Calculated properties

compound  space group  method  saturation magnetization [T]  electron spin polarisation at ε_F [%]
MnPd14Ag  P4/mmm  r²SCAN  0.41  -37